Calculated properties

crystal; space group; case; method; result; observed
Mg2N3P; Cmc2_1; +1% isotropic strain within the (100) plane; r2SCAN; calculated smallest direct gap 5.031 eV; -
GaOPSr; P3m1; cell parameters taken from BaGaPO; TASK; calculated smallest direct gap 2.669 eV; -
CsKH2S2; Pm; -1% biaxial strain in the (100) plane; evGW@r2SCAN; calculated smallest direct gap 6.407 eV; -
KSrP; F-43m; -; GW (G₀W₀@HSE06); calculated smallest direct gap 2.782 eV; -
GaAl3P2Sb2; P-4m2; -; HSE06; calculated smallest direct gap 1.476 eV; -
GeSi2Sn; P3m1; -; HSE06; calculated smallest direct gap 0.397 eV; -
Na2PbSnCl6; R3; -3% uniaxial strain along [0001]; PBE0; calculated smallest direct gap 5.163 eV; -
Ba2H2S; P-3m1; -; AM05; calculated smallest direct gap 2.492 eV; -
BiCu2LaO2Te2; P4mm; -; HSE06; calculated smallest direct gap 0.757 eV; -
Ga4PAsSb2; Pmm2; -; LAK; calculated smallest direct gap 0.869 eV; -
CdHfO3; R-3; on the lattice of CaHfO3; HSE06; calculated smallest direct gap 4.577 eV; -
Sr2LaNbO6 (strontium lanthanum niobium oxide); R-3; -; HSE06; calculated smallest direct gap 5.092 eV; -
Ca2BiNbO6 (calcium bismuth niobium oxide); R-3; -; HSE06; calculated smallest direct gap 3.116 eV; -
Cd5Se2Te3; I-4m2; -; r2SCAN+D4; calculated smallest direct gap 0.951 eV; -
Li2AlBS4; I-4; -; DD-RSH-CAM; calculated smallest direct gap 4.825 eV; -
S2Sb3ScSe2Te2; Cm; -; r2SCAN+D3(BJ); calculated smallest direct gap 1.014 eV; -
Zn3MoN4 (zinc molybdenum nitride); Pmn2_1; -3% biaxial (001) strain at constant perpendicular cell length; vdW-DF3-opt2; calculated smallest direct gap 2.422 eV; -
Ge4SSeTe2; R3m; external pressure of 4.5 GPa; HSE06; calculated smallest direct gap 0.592 eV; -
AgZn2AlS4; I-42m; -; HSE06; "calculated smallest direct gap 3.058 eV; hole mass (harmonic mean over directions) 0.698 m_e"; -
Mg2P4PbSi; I-4; cell parameters taken from Mg2PbSiAs4; HISS; calculated smallest direct gap 1.968 eV; -
Ga3Al2BAs6; P3m1; -; HISS; calculated smallest direct gap 1.116 eV; -
rock-salt BaO; -; -0.5% isotropic strain within the (110) plane; AK13; calculated smallest direct gap 3.473 eV; unstrained BaO (NaCl type, Fm-3m): smallest direct gap 3.98 eV (single crystal, 2 K, direct gap at X point)
Ga3In2P4Sb; R3m; +1.6% biaxial (0001) strain at constant perpendicular cell length; HSE06; "calculated smallest direct gap 0.297 eV; energy relative to the unstrained cell 6.444 meV/atom; mean in-plane stress, positive in tension 2.576 GPa"; -
BiSb3STe5; Pm; -; r2SCAN+rVV10; calculated smallest direct gap 0.341 eV; -